Computed values

DFT (r2SCAN) run on tetragonal ZrScLa₂O (P4/mmm) finished: size of the Sc NMR quadrupolar coupling C_Q = 43.8 MHz, highest nuclear quadrupole resonance frequency of scandium = 9.39 MHz, principal EFG component V_zz at the Zr site = 5.53 ×10²¹ V/m², Zr quadrupolar asymmetry parameter η_Q = 0.00, size of the Zr NMR quadrupolar coupling C_Q = 23.5 MHz, highest nuclear quadrupole resonance frequency of zirconium = 7.06 MHz
DFT (r2SCAN) run on Ag4Zn5 (I4/mmm) finished: average imaginary part of the interband relative permittivity (800–2500 nm) = 14
DFT (r2SCAN) run on orthorhombic Rh₃Ce₂Ge₅ (Ibam) finished: nearest-neighbour bond length d(Rh–Ge) = 2.42 Å, nearest-neighbour bond length d(Ce–Ge) = 3.02 Å
DFT (r2SCAN) run on tetragonal GaPtV₂ (P4/mmm) finished: CIELAB lightness = 79, a* value = 2, yellowness (b*) = 3, C* = 3
DFT (r2SCAN) run on orthorhombic Pt₃Ni₂Nb₃ (Immm) finished: calculated band gap including spin-orbit coupling = 0.00 eV
DFT (r2SCAN) run on rhombohedral GaZn₆Mg₁₂ (R3̄) finished: volume-normalized absorption cross section of a small nanosphere in water (400–700 nm) = 5.1 μm²/μm³, volume-normalized absorption cross section of a small nanosphere in water (700–1350 nm) = 1.5 μm²/μm³
DFT (r2SCAN) run on SrPd4Ga2Al (R-3m) finished: formation energy from the elements = -0.7 eV/atom
DFT (r2SCAN) run on Mg6PdCu2 (Immm) finished: mean Bader effective charge Q_B of Mg = 1.41 e, mean Bader effective charge Q_B of Pd = -3.43 e, mean Bader effective charge Q_B of Cu = -2.51 e
DFT (r2SCAN) run on Sr3Cu4Ga2 (C2/m) finished: luminous transmittance T_lum for a 10 nm thin film = 37 %, hyperbolic spectral bandwidth Δ(ħω) = 0.00 eV, average imaginary part of the interband relative permittivity (800–2500 nm) = 35
DFT (r2SCAN) run on hexagonal Ga₃PtSr₂ (P6₃/mmc) finished: atomic volume = 22 Å3/atom
r2SCAN + spin-orbit coupling run on orthorhombic HfMgN₂ (Pnma) finished: magnitude of the valence-band spin splitting = 0.00 meV, spin-splitting coefficient α_VB = 0.00 eV Å, spin-orbit-induced spin splitting in the conduction band = 0.00 meV, conduction band spin splitting parameter α_c = 0.00 eV Å
DFT (r2SCAN) run on PuPdGa (P63/mmc) finished: electronic DOS at the Fermi energy = 0.55 per eV per atom
hybrid DFT (HSE06) run on monoclinic PuCe₂Rb₃Se₆ (C2/m) finished: calculated smallest valence-to-conduction band separation at the same k-point = 2.79 eV
r2SCAN+U run on rhombohedral NpYb₆O₁₂ (R3̄) finished: saturation magnetization = 0.32 T
r2SCAN+U+rVV10 run on orthorhombic Cs₂CoCl₄ (caesium tetrachlorocobaltate) (Pnma) finished: mean atomic spin moment of cobalt including its induced spin density = 3 Bohr magnetons
DFT (r2SCAN) run on Y3CoGe2 (Pnma) finished: formation energy from the elements = -0.8 eV/atom
DFT (r2SCAN) run on ZnInGaS4 (I-4) finished: size of the In NMR quadrupolar coupling C_Q = 29.5 MHz, highest nuclear quadrupole resonance frequency of indium = 4.91 MHz, principal EFG component V_zz at the Ga site = 0.38 ×10²¹ V/m², Ga quadrupolar asymmetry parameter η_Q = 0.00, size of the Ga NMR quadrupolar coupling C_Q = 1.56 MHz, highest nuclear quadrupole resonance frequency of gallium = 0.782 MHz
DFT (r2SCAN) run on Zr6SnSb (Amm2) finished: formation energy from the elements = -0.4 eV/atom
DFT (r2SCAN) run on monoclinic MoVTa₃ (C2/m) finished: plasma energy ħω_p = 3.55 eV, Fermi velocity v_F (rms) = 3.18 ×10⁵ m/s, ρ_0λ product = 13.8 ×10⁻¹⁶ Ω m², minimum plasma energy ħω_p = 3.25 eV, maximum Drude plasma frequency = 4.06 eV, figure of merit ρλ along the optimal transport axis = 10.9 ×10⁻¹⁶ Ω m²
DFT (r2SCAN) run on cubic Ba₂AlTaO₆ (barium aluminum tantalate) (Fm3̄m) finished: rigidity modulus = 105 GPa, E-modulus = 264 GPa, transverse contraction ratio = 0.25, D_calc = 7.58 g cm⁻³, hydrostatic bulk modulus = 178 GPa, universal anisotropy index (5G_V/G_R + K_V/K_R − 6) = 0.64
DFT (r2SCAN) run on W8Mo2Fe (C2/m) finished: atomic volume = 16 Å3/atom
DFT (r2SCAN) run on orthorhombic SnAuNa₄ (Fmmm) finished: CIELAB lightness = 72, a* value = 3, yellowness (b*) = -16, C* = 16
DFT (r2SCAN) run on tetragonal InCuRh₂B (P4/mmm) finished: imaginary part of the dielectric constant due to interband transitions at 0.5 eV = 15, imaginary part of the dielectric constant due to interband transitions at 0.75 eV = 14, imaginary part of the dielectric constant due to interband transitions at 1 eV = 15, imaginary part of the dielectric constant due to interband transitions at 1.25 eV = 17, imaginary part of the dielectric constant due to interband transitions at 1.5 eV = 16, imaginary part of the dielectric constant due to interband transitions at 2 eV = 13
r2SCAN+rVV10 run on rhombohedral AlAuSrBa (R3m) finished: size of the Sr NMR quadrupolar coupling C_Q = 5.84 MHz, highest nuclear quadrupole resonance frequency of strontium = 0.973 MHz, principal EFG component V_zz at the Al site = 2.06 ×10²¹ V/m², Al quadrupolar asymmetry parameter η_Q = 0.00, size of the Al NMR quadrupolar coupling C_Q = 7.32 MHz, highest nuclear quadrupole resonance frequency of aluminum = 2.20 MHz
r2SCAN+rVV10 run on monoclinic RhLa₂Te (P2₁/m) finished: formation energy from the elements = -1.2 eV/atom
DFT (r2SCAN) run on YAuIn (P-62m) finished: B_0 = 93 GPa
r2SCAN+U run on orthorhombic CrCuNa₂F₇ (Pnma) finished: principal EFG component V_zz at the Cu site = -25.9 ×10²¹ V/m², Cu quadrupolar asymmetry parameter η_Q = 0.56, size of the Cu NMR quadrupolar coupling C_Q = 138 MHz, highest nuclear quadrupole resonance frequency of copper = 72.5 MHz, principal EFG component V_zz at the Cr site = 1.40 ×10²¹ V/m², Cr quadrupolar asymmetry parameter η_Q = 0.39
DFT (r2SCAN) run on Cu2PdAsSe4 (I-4) finished: formation energy from the elements = -0.1 eV/atom
r2SCAN+U+rVV10 run on tetragonal Cu₂KRb₂Cl₇ (I4/mmm) finished: atomic volume = 25 Å3/atom
DFT (r2SCAN) run on monoclinic AlZn₆Pd₂ (C2/m) finished: hyperbolic spectral bandwidth Δ(ħω) = 0.00 eV, average imaginary part of the interband relative permittivity (800–2500 nm) = 39
r2SCAN+rVV10 run on monoclinic ScRbI₄ (C2/c) finished: formation energy relative to the convex hull = 65 meV/atom, E_coh = 3.29 eV/atom, D_calc = 3.44 g cm⁻³, SOC-corrected formation energy = -1.459 eV/atom
r2SCAN+U run on monoclinic NaCrP₂O₇ (sodium chromium diphosphate) (P2₁/c) finished: average Bader volume per Na atom = 8.8 Å3, average Bader volume per Cr atom = 7.6 Å3, average Bader volume per P atom = 2.8 Å3, average Bader volume per O atom = 14.8 Å3